First-principles data

Q: What does r2SCAN+D3(BJ) give for Hg_Ga (4-fold site) in orthorhombic Ga₃Pd₄La₂Si (C222, no. 21) (1 in every 9 substituted) (remark: doubtful: it includes the strain energy of another functional's geometry)?
A: The ΔE_sub is 1.05 eV.

Task: estimate the HSE06 result for the (100) surface of Zr2Ta3Ge4 (P21/c) (13.0 Å film).
Answer: density of states within about 0.2 eV of the Fermi energy 0.344 states/eV per atom

Task: estimate the PBEsol result for orthorhombic NiPdTe (Pnma, no. 62).
Answer: formation enthalpy -0.28 eV/atom

Task: estimate the SevenNet-l3i5 (machine-learned potential) result for O substituting for S in Pd3In2S2 (R-3m) (1 in 8).
Answer: ΔE_sub -0.53 eV